compound  method  remark  chlorine-boron distance in the activated complex (bond being broken) [Å]  ν_imag of the transition state (magnitude, slab frozen) [1/cm]  q_Bader(ads) at the TS [e]  ZPE correction to E_a,fwd [eV]
the reaction BHCl2* → BHCl* + Cl* on Mo(111)  rev-vdW-DF2  a reactant or product has no intact minimum; further bonds break past the saddle  2.42  187  -1.01  -0.02
*BCl2 → *BCl + *Cl over Ru(0001)  rev-vdW-DF2  -  2.02  56  -0.36  -0.01